Computed values

K2Sn2O3 [Pnma]; r2SCAN; net moment 0.00 μB per atom
antifluorite lithium telluride [Fm3̄m]; r2SCAN+rVV10; shear modulus 20 GPa; Young's modulus 49 GPa
La2Ni2O5 [C2/c]; r2SCAN+U; volume 12.7 Å³ per atom
Pd₈Cu₇In₃ [Cmmm]; vdW-DF-cx; calculated band gap 0.00 eV
TiTa₄C₅ [I4/m]; r2SCAN; bulk modulus 326 GPa
Ba3GaN3 [P63/m], (20-21) surface; r2SCAN+rVV10; surface energy 0.67 J/m²
NaAg2MgZnGa3S8 [P2], (120) surface; r2SCAN; surface energy 0.50 J/m²
Ti₆O [P3̄1c], (112̄3) surface plane; r2SCAN; surface energy 2.23 J/m²
MnRh₃Ga₄ [I4/mmm], neutral Mn vacancy defect; r2SCAN; change of the net moment by a vacancy 3.35 μB
Sr₂Hf₃Te₂ [I4/mmm]; r2SCAN; shear modulus 25 GPa; Young's modulus 63 GPa
zinc germanium nitride (ZnGeN₂) [Pca2₁], (101) surface plane; r2SCAN (remark: may be polar); surface energy 2.28 J/m²
NiPdTe₃ [P6₃mc]; HSE06; calculated band gap 0.00 eV
InS [Pbca]; HSE06; calculated band gap 2.65 eV [lab value: InS (β, orthorhombic, Pnnm): band gap = 2.07 eV (indirect)]
CuSc3GeS7 [R-3]; r2SCAN; volume 21.1 Å³ per atom
Ni₃Ga₂GeSi₃ [Cmce], (100) surface plane, nonmagnetic calculation; r2SCAN; work function 4.83 eV
SrMg₃Hf₄O₁₂ [R3]; HSE06; calculated band gap 6.24 eV
GdBi₁₇Te₁₇Se₁₈S [P1]; r2SCAN+rVV10 (remark: the magnetic order is undecided); largest atomic moment 6.99 μB; magnetisation 0.05 T; lead of parallel spins over the best other order 0.0 meV per magnetic atom
La2Cu2Te3Se [P-1]; r2SCAN; net moment 0.00 μB per atom
CdV₇F₁₆ [Immm], (110) surface plane; r2SCAN+U; surface energy 0.88 J/m²
BaY2Hf4Se12 [C2/m]; r2SCAN; calculated band gap 1.56 eV
CsCu₇Sn₈ [P3̄m1]; r2SCAN+rVV10; shear modulus 25 GPa; Young's modulus 66 GPa
Rb₂La₂S₃ [R3̄m]; r2SCAN+rVV10; net moment 0.00 μB per atom
NiAs-type nickel bismuthide; r2SCAN; energy of formation 0.02 eV per atom [lab value: formation enthalpy = -1.85 kcal/mol (298 K)]
KAlGeO₄ [P2₁], (001) surface plane; r2SCAN; surface energy 0.54 J/m²